First-principles data

With HSE12, we obtain for CoTe [I4/m] a density of states within about 0.2 eV of the Fermi level of 0.703 states/eV per atom.
With r2SCAN+rVV10, we obtain for IrSi4O10 [P4/ncc] (on the lattice of CoSi4O10) a net moment of 0.2 μB per atom.
Calculations on Se3TeTiZr [Cm] ((100) plane strained biaxially by -1%) with HSE06 yield a density of states within about 0.2 eV of the Fermi level of 0.077 states/eV per atom.
Calculations on F4H2K3Sc [C2/m] with PET-MAD-S 1.6 (machine-learned potential) yield an energy of formation of -2.5 eV per atom.